Calculated properties

rev-vdW-DF2 predicts that trigonal ordered SnS1.5Te0.5 in P3m1 (-3% uniaxial strain along [1-100]) has a lattice constant a of 3.699 Å, a c of 12.37 Å, a volumetric mass density of 5.113 g/cc, an average nearest-neighbor distance of 2.646 Å, a minimum first-shell coordination distance d_min of Te of 2.951 Å and a maximum first-shell Te–neighbour separation r_max of 2.957 Å.
PET-OMat-S (machine-learned potential) gives orthorhombic CuPAsN in I212121 an average volume per atom of 15 Å3/atom.
PBEsol predicts that trigonal SrCoPdO6 in P-31m (+2% uniaxial strain along [0001], other dimensions held) (remark: doubtful) has a strain energy of 1.472 meV/atom.
PET-OMat-S (machine-learned potential) predicts that trigonal GaAl2Bi3 in P3m1 (on the lattice of GaAl2Sb3) has a C44 of 17.46 GPa, a Poisson's ratio (Voigt–Reuss–Hill average) of 0.349, a polycrystalline longitudinal sound velocity of 3.562 km s⁻¹, a speed of sound (shear waves, polycrystal) of 1.713 km s⁻¹ and a Debye temperature derived from elastic moduli of 184.2 K.
r2SCAN+D3(BJ) predicts that C15H30InN3O3S3 in P-1 (at 1.5 GPa) has a maximum first-shell O–neighbour separation r_max of 1.277 Å and a volume strain εV of -9.950 %.
SCAN predicts that rhombohedral AuSbO2 in R-3m (-2% biaxial strain in the (0001) plane) (remark: doubtful: the gap is so narrow that the bands may be crossed or inverted) has a calculated minimum direct band gap of 1.821 eV.
PET-OMat-S (machine-learned potential) predicts that orthorhombic YCuHf2N4 in Cmcm has a ΔEf of -1.4 eV atom⁻¹.
PET-OMAD-S (machine-learned potential) gives Sc3Ga2Al3P8 in Cmm2 a bulk modulus of 75 GPa.
MS-PBEl gives monoclinic Eu3Sn2Se2Te3 in C2/m (remark: doubtful: it includes the strain energy of another functional's geometry) a ΔEf of -1.2 eV atom⁻¹.
Measurements on PbTe (Fm-3m) find a refractive index of 5.5 (infrared). r2SCAN predicts that PbTe in P63/mmc has an absorption edge at α = 10 μm⁻¹ of 1.762 eV, an optical reflectance for 589 nm light of 58.79 %, a real part of the complex refractive index at 589 nm of 6.304, an imaginary part of the refractive index at 589 nm of 2.801, a real part of the complex refractive index at 193 nm of 0.587 and an imaginary part of the refractive index at 193 nm of 1.997.
r2SCAN predicts that trigonal TlRuCrO6 in P312 has a calculated bandgap of 0.0 eV.
MS-PBEl gives ZrNbSi2P2 in P4mm a ΔEf of -0.7 eV atom⁻¹.
TM gives trigonal Sn2VMo2Se10 in P-3m1 (on the lattice of Sn2VMo2S10) a magnetization M of 0.1 Bohr magnetons per atom.
PBEsol predicts that tetragonal Rb3AlF6 in I4/m (remark: doubtful) has a mh* (harmonic average over directions) of 7.578 m0.
PBEsol predicts that monoclinic ordered CdAlSi0.5Ge0.5O4F in C2 (remark: without LO-TO splitting) has a highest phonon wavenumber at q = 0 (without LO–TO splitting) of 920 cm⁻¹.
r2SCAN gives tetragonal PdNiSn4 in P4/mmm a lattice constant a of 4.474 Å, a c of 6.426 Å, a volumetric mass density of 8.262 g/cc, an average nearest-neighbor distance of 2.732 Å, a minimum first-shell coordination distance d_min of Sn of 2.721 Å and a maximum first-shell Sn–neighbour separation r_max of 3.328 Å.
r2SCAN+rVV10 predicts that monoclinic CuCl2 in P21/c has an average of the 4 shortest interatomic distances from the Cu site of 2.304 Å.
SevenNet-l3i5 (machine-learned potential) predicts that monoclinic SnPtO4 in P2/m (remark: doubtful) has a ΔEf of -1.0 eV atom⁻¹.
PET-MAD-S 1.6+D3(BJ) (machine-learned potential) gives cubic Li4HF3 in Pm-3m (+1.5% uniaxial strain along [111]) a strain energy of 0.794 meV/atom and a uniaxial tensile stress (negative in compression) of 2.156 GPa.
PBEsol gives monoclinic In3GaAl2Sb5P in Cm an average volume per atom of 30 Å3/atom.
MACE-MPA-0 (machine-learned potential) gives trigonal ordered Cd0.5Hg0.5S0.5Se0.5 in P3m1 (-2.4% biaxial strain in the (0001) plane, other dimensions held) a lowest q = 0 optical phonon frequency ν_opt (minus sign if imaginary) of 26.35 cm⁻¹.
HSE06 gives orthorhombic ZrRhPdPt in Pmmm (remark: doubtful: it includes the strain energy of another functional's geometry) a ΔEf of -1.0 eV atom⁻¹.
PBEsol gives monoclinic HfSnPt2S8 in C2/m (C2/m order with 33% unlike pairs) a ΔEf of -0.7 eV atom⁻¹.
PBEsol+DMFT predicts that orthorhombic PdAg5 in Cmmm has a largest screened d-shell local moment in the paramagnetic phase of 0.010 Bohr magnetons, a highest instantaneous on-site magnetic moment of the d electrons of 0.543 Bohr magnetons and a mass enhancement factor of 1.004.